Computed values

Within LAK, HfGeSi2N4O2 (P1) (remark: doubtful: it includes the strain energy of another functional's geometry) is found to have a mixing enthalpy with respect to Cm GeSiN2O and Cm HfSiN2O of 25.90 meV/atom.